Formula  System  Functional  Remark  Calculated VBM–CBM gap (counting any defect levels) [eV]
antipolar orthorhombic (Pbca) ZrO2 with Ce on 12.5% of the cation sites, with the dopants filling adjacent cation planes in turn, normal to the polar phase's a axis  stress-free, Zr28Ce4O64 cell  PBEsol  not checked against measurements  2.07
P21/c-phase Hf0.75Zr0.25O2 with an uncompensated oxygen-vacancy concentration of 4.69% of oxygen sites  stress-free, one quasi-random Hf24Zr8O61 cell  HSE06  not checked against measurements  1.64